DFT results

* Al3N2As (space group Imm2), (100) surface, 4.9 Å film: GGA-PBEsol calculated smallest direct gap 1.241 eV
* AlInN2 (space group R-3m), neutral Al-on-In antisite, 28-atom cell: GGA-PBEsol calculated widest gap near the Fermi level 2.064 eV, calculated gap between filled and empty levels 2.064 eV [measured: Al0.5In0.5N (alloy, wurtzite, P63mc): optical gap 2.56 eV (film, sputtered on sapphire, degenerate n-type 10^20-10^21 cm-3, Burstein-Moss shifted)]